First-principles data

crystal & space group & system & method & remark & principal component of A(¹⁷O) with the smallest absolute value [MHz] & ¹⁷O A-tensor eigenvalue of intermediate magnitude [MHz] & ¹⁷O A-tensor eigenvalue of largest magnitude [MHz] & A$_{iso}$^core(¹⁷O) [MHz] \\
\hline
monoclinic HfO$_{2}$ & P2$_{1}$/c, no. 14 & niobium substituting for hafnium next to a nitrogen interstitial defect (Nb$_{\mathrm{Hf}}$–N$_{\mathrm{i}}$), charge -1, spin 1/2, about C1 symmetry, nucleus: O with 1 N at 1.43 Å, 1 Nb at 2.00 Å and 3 Hf at 2.44 to 2.86 Å, part of the defect, 2.0 Å from the atom with the most spin & hybrid DFT (HSE06) & this charge is never the stable one & -0.36 & -2.64 & 6.18 & -2.35 \\